First-principles data

When monoclinic ZnMgO2 (space group C2/m) is calculated with PET-OMAD-S (machine-learned potential), the volume is 9.5 Å³ per atom.
We ran Stillinger-Weber (force field) on Hg6SeS2Te3 (space group P31m) and found that its bulk modulus is 49 GPa.